Simulation summary

[rev-vdW-DF2] parallel bilayer of H-MoTe2 midway between AbA BcB and AbA CaC stacking, compressed along the stacking direction at 0.5 GPa, stacking written bottom first, anions in caps (remark: not checked against measurements; sensitive to the choice of valence shells): ΔE (ΔH under pressure) vs. AbA BcB stacking = 27.48 meV per unit cell, interlayer distance between facing atomic planes = 3.510 Å
[r²SCAN+rVV10] one Sb atom on free-standing monolayer 1H-MoS2 with two neighbouring S vacancies in the upper face (remark: this method missed its lab check): maximum binding energy over all sites, relative to the free atom (positive = bound) = 3.25 eV, transition-state energy for penetration relative to the free atom = 3.09 eV, most favorable site energy measured from bulk antimony = -0.46 eV, energy change on moving one Sb atom from the bulk to the transition state for crossing the sheet = 5.88 eV, ΔE_min (ref. adatom on pristine sheet) = -2.97 eV, ΔETS for passing through the sheet (ref. adatom on pristine sheet) = 3.37 eV